Computed values

1. yttrium tantalum germanide (Y2Ta3Ge4) [P21/c, No. 14]: DFT-r2SCAN elastic shear modulus 93 GPa, E-modulus 230 GPa
2. Sc4TiTaMo4C10 [R-3m, No. 166]: DFT-r2SCAN elastic shear modulus 140 GPa, E-modulus 356 GPa
3. LiB [P63/mmc]: DFT-r2SCAN elastic shear modulus 46 GPa, E-modulus 114 GPa
4. Tl2Ba2Bi2Mg11F34 [P-1, No. 2]: DFT-r2SCAN elastic shear modulus 34 GPa, E-modulus 86 GPa
5. zirconium beryllium carbide (ZrBe4C3) [R-3m, No. 166]: DFT-r2SCAN elastic shear modulus 208 GPa, E-modulus 470 GPa
6. vanadium tungsten oxide (VW6O12) [R-3, No. 148]: DFT-r2SCAN elastic shear modulus 69 GPa, E-modulus 175 GPa
7. lanthanum gallium aluminum nitride (La2Ga3AlN6) [P1, No. 1]: DFT-r2SCAN elastic shear modulus 64 GPa, E-modulus 168 GPa
8. ordered Hg0.5Zn0.5Se [I-42d, No. 122]: r2SCAN+rVV10 elastic shear modulus 20 GPa, E-modulus 54 GPa
9. Na2TlW2Mo2O12 [Pmma, No. 51]: DFT-r2SCAN elastic shear modulus 109 GPa, E-modulus 281 GPa
10. Na4AgAu intermetallic [P4/mcc, No. 124]: DFT-r2SCAN elastic shear modulus 10 GPa, E-modulus 27 GPa
11. yttrium carbide (Y3C2) [P-3m1, No. 164]: DFT-r2SCAN elastic shear modulus 29 GPa, E-modulus 74 GPa
12. VBO4 [I-4, No. 82]: r2SCAN+U elastic shear modulus 25 GPa, E-modulus 53 GPa
13. copper indium aluminum oxide (Cu3In2AlO6) [P63/mcm, No. 193]: r2SCAN+U elastic shear modulus 51 GPa, E-modulus 137 GPa
14. zinc titanium nitride (ZnTi4N5) [I4/m, No. 87]: DFT-r2SCAN elastic shear modulus 181 GPa, E-modulus 445 GPa
15. Tl2Ni2O7 [C2]: r2SCAN+U elastic shear modulus 24 GPa, E-modulus 63 GPa
16. NbSiSe [P4/nmm, No. 129]: DFT-r2SCAN elastic shear modulus 33 GPa, E-modulus 82 GPa
17. samarium actinium beryllium oxide (SmAcBe2O5) [P21/c, No. 14]: DFT-r2SCAN elastic shear modulus 77 GPa, E-modulus 196 GPa
18. barium manganese oxide (Ba6Mn5O15) [R32, No. 155]: r2SCAN+U elastic shear modulus 50 GPa, E-modulus 130 GPa
19. Ti4V4Fe14NiBeSi8 [F-43m, No. 216]: DFT-r2SCAN elastic shear modulus 117 GPa, E-modulus 291 GPa
20. rubidium tin oxide (Rb4SnO4) [P-421c, No. 114]: DFT-r2SCAN elastic shear modulus 7.1 GPa, E-modulus 19.5 GPa
21. potassium scandium telluride (KSc2Te3) [P-3m1, No. 164]: r2SCAN+rVV10 elastic shear modulus 26 GPa, E-modulus 65 GPa
22. pyrite-type SiP2 [Pa-3]: DFT-r2SCAN elastic shear modulus 89 GPa, E-modulus 214 GPa
23. barium zinc neptunium oxide (Ba2ZnNpO6) [Fm-3m, No. 225]: r2SCAN+U elastic shear modulus 53 GPa, E-modulus 140 GPa
24. K5(O2)Br3 [P4/mbm, No. 127]: r2SCAN+rVV10 elastic shear modulus 10 GPa, E-modulus 25 GPa